Simulation summary

platinum (Pt) (R-3m, #166) by r²SCAN => perceptual lightness L* 89, CIELAB a* 0.00, yellowness (b*) 5, CIELAB chroma C* 5
ScPdPtGa intermetallic (F-43m, #216) by r²SCAN => perceptual lightness L* 73, CIELAB a* 14, yellowness (b*) 14, CIELAB chroma C* 20
ZrRuSn intermetallic (P4/nmm, #129) by r²SCAN => perceptual lightness L* 75, CIELAB a* -6, yellowness (b*) 1, CIELAB chroma C* 6
scandium cobalt silicide ScCoSi2 (Pnma, #62) by r²SCAN => perceptual lightness L* 79, CIELAB a* -1, yellowness (b*) 3, CIELAB chroma C* 3
ScZr2Ni9 (P4/mmm) by r²SCAN => perceptual lightness L* 84, CIELAB a* 1, yellowness (b*) 3, CIELAB chroma C* 3
RbNbSe3 (Cmc21) by r2SCAN+rVV10 => perceptual lightness L* 65, CIELAB a* 4, yellowness (b*) 4, CIELAB chroma C* 6
lanthanum palladium germanide La3Pd2Ge4 (C2/m, #12) by r²SCAN => perceptual lightness L* 71, CIELAB a* 2, yellowness (b*) -1, CIELAB chroma C* 2
Zr3Cu2Ga4 intermetallic (C2/m, #12) by r²SCAN => perceptual lightness L* 74, CIELAB a* -1, yellowness (b*) 4, CIELAB chroma C* 4
bismuth copper sulfide Bi5Cu4S10 (C2/m, #12) by r²SCAN => perceptual lightness L* 69, CIELAB a* 0.00, yellowness (b*) -3, CIELAB chroma C* 3
RhPdZn2 intermetallic (P4/mmm, #123) by r²SCAN => perceptual lightness L* 80, CIELAB a* -1, yellowness (b*) 7, CIELAB chroma C* 7
AuPbSb (P63mc) by r2SCAN+rVV10 => perceptual lightness L* 83, CIELAB a* 2, yellowness (b*) 2, CIELAB chroma C* 3
sodium cadmium fluoride NaCd6F12 (R-3, #148) by r²SCAN => perceptual lightness L* 5, CIELAB a* 24, yellowness (b*) -7, CIELAB chroma C* 25
indium titanium selenide InTi3Se6 (R-3, #148) by r2SCAN+rVV10 => perceptual lightness L* 59, CIELAB a* 9, yellowness (b*) 2, CIELAB chroma C* 9
LiCaAlSi2 (I-4m2) by r²SCAN => perceptual lightness L* 74, CIELAB a* 1, yellowness (b*) -3, CIELAB chroma C* 3
Ba2Pd3CuSn4 intermetallic (P-4m2, #115) by r²SCAN => perceptual lightness L* 82, CIELAB a* -5, yellowness (b*) 23, CIELAB chroma C* 24
CaAg3Ga2 intermetallic (Cmmm, #65) by r²SCAN => perceptual lightness L* 82, CIELAB a* 4, yellowness (b*) 0.00, CIELAB chroma C* 4
Ag4ZnAl2 intermetallic (R-3m, #166) by r²SCAN => perceptual lightness L* 82, CIELAB a* 7, yellowness (b*) 3, CIELAB chroma C* 7
zirconium aluminum silicide Zr2AlSi2 (C2/c, #15) by r²SCAN => perceptual lightness L* 76, CIELAB a* 1, yellowness (b*) 0.00, CIELAB chroma C* 1
MgNiAl9 (P63/mmc) by r²SCAN => perceptual lightness L* 88, CIELAB a* 0.00, yellowness (b*) -4, CIELAB chroma C* 4
La6Ge2Si (Immm, #71) by r²SCAN => perceptual lightness L* 79, CIELAB a* 3, yellowness (b*) 3, CIELAB chroma C* 4
Sc2RuCu intermetallic (P4/mmm, #123) by r²SCAN => perceptual lightness L* 75, CIELAB a* 1, yellowness (b*) 5, CIELAB chroma C* 5
Nb5Ir intermetallic (Cmmm, #65) by r²SCAN => perceptual lightness L* 86, CIELAB a* -1, yellowness (b*) 8, CIELAB chroma C* 8
La2TaIr3Si4 (P-4m2) by r²SCAN => perceptual lightness L* 74, CIELAB a* 4, yellowness (b*) 1, CIELAB chroma C* 4
Hf3NiCu2 intermetallic (Cmmm, #65) by r²SCAN => perceptual lightness L* 75, CIELAB a* 1, yellowness (b*) 5, CIELAB chroma C* 5
Mg2Ag5Au5 intermetallic (C2/m, #12) by r²SCAN => perceptual lightness L* 91, CIELAB a* 1, yellowness (b*) 16, CIELAB chroma C* 16
strontium bismuth manganese oxide SrBiMn2O6 (I4mm, #107) by r2SCAN+U => perceptual lightness L* 43, CIELAB a* 18, yellowness (b*) 5, CIELAB chroma C* 19
La3Ru3Zn8 intermetallic (Immm, #71) by r²SCAN => perceptual lightness L* 81, CIELAB a* 1, yellowness (b*) 2, CIELAB chroma C* 3
ZrCo2SiB (I4mm, #107) by r²SCAN => perceptual lightness L* 75, CIELAB a* 2, yellowness (b*) 5, CIELAB chroma C* 6
Sc3Ir4Al8 intermetallic (Fm-3m, #225) by r²SCAN => perceptual lightness L* 71, CIELAB a* -1, yellowness (b*) 0.00, CIELAB chroma C* 1
yttrium iron carbide YFe2C2 (Fddd, #70) by r²SCAN => perceptual lightness L* 78, CIELAB a* -3, yellowness (b*) 9, CIELAB chroma C* 9
uranium gold silicide UAuSi (P-6m2, #187) by r²SCAN => perceptual lightness L* 74, CIELAB a* 2, yellowness (b*) 4, CIELAB chroma C* 4
calcium ruthenium phosphide CaRuP (P4/nmm, #129) by r²SCAN => perceptual lightness L* 72, CIELAB a* -1, yellowness (b*) 6, CIELAB chroma C* 6